{"compound": "cubic Hf3N4", "space_group": "I-43d", "method": "r2SCAN", "DOS effective mass md* of the conduction band [m_0]": 0.64, "effective density of states at the conduction band edge at 300 K [cm⁻³]": 1.3e+19, "spacing of the two lowest CBs [eV]": 0.00, "hole effective mass [m_0]": 0.83, "m*_DOS,h [m_0]": 1.9, "VB effective density of states at 300 K [cm⁻³]": 6.6e+19}
{"compound": "ZnTe2O5", "space_group": "Pbcn", "method": "r2SCAN", "r2SCAN gap without SOC [eV]": 2.72}